tetragonal Li3SbS4 in I4/mmm, at 1.5 GPa; r²SCAN+D4 (remark: doubtful: the average over energy may be far from the value at the Fermi level itself, and can even change the other way); average DOS within approximately ±0.2 eV of the Fermi level 0.463 states/eV per atom
monoclinic Ca3Zn2As4 in C2/m; r²SCAN+SOC; calculated bandgap energy 0.00 eV
tetragonal ZrTiO4 in I41md; PET-OMAD-S+D3(BJ) (machine-learned potential); V/N 11.3 Å3/atom
monoclinic C4H4Cl2HgN2O in P21/c, at 3 GPa; rVV10; conduction-band effective mass 1.56 m_0
tetragonal GeS in P4/nmm; r²SCAN+rVV10; energy at which optical absorption first reaches 10 per micrometre 1.219 eV; reflectance R at λ = 589 nm 57.40 %; index of refraction at 589 nm 5.099; imaginary refractive index (589 nm) 3.268; index of refraction at 193 nm 1.025; imaginary refractive index (193 nm) 1.868 [observed: GeS (Pnma): refractive index 3.48 (at 589 nm)]
orthorhombic CaMg2Ir in Cmcm, biaxially strained by -0.5% in the (001) plane; DFT (r2SCAN); longest Ir bond length in the first coordination shell 3.026 Å; strain along the (001) plane normal 0.406 %
NbSnS3Se in P3m1; hybrid DFT (HSE06) (remark: doubtful: it includes the strain energy of another functional's geometry); enthalpy of formation -0.69 eV atom⁻¹
trigonal Cd3HgSSe3 in P3m1; SCAN0; calculated bandgap energy 1.88 eV